Simulation summary

HSE06 with spin–orbit coupling run on rhodium phosphate (RhPO₄) (Imma), p-type carriers finished: thermopower S with 1e+18 carriers/cm³ at 900 K = 798 uV/K, thermopower S with 1e+19 carriers/cm³ at 900 K = 600 uV/K, thermopower S with 1e+20 carriers/cm³ at 900 K = 402 uV/K, thermopower S with 1e+21 carriers/cm³ at 900 K = 207 uV/K
r²SCAN with spin–orbit coupling run on Bi₂ErO₄Br (P4/mmm), p-type carriers finished: thermopower S with 1e+18 carriers/cm³ at 900 K = 747 uV/K, thermopower S with 1e+19 carriers/cm³ at 900 K = 549 uV/K, thermopower S with 1e+20 carriers/cm³ at 900 K = 352 uV/K, thermopower S with 1e+21 carriers/cm³ at 900 K = 170 uV/K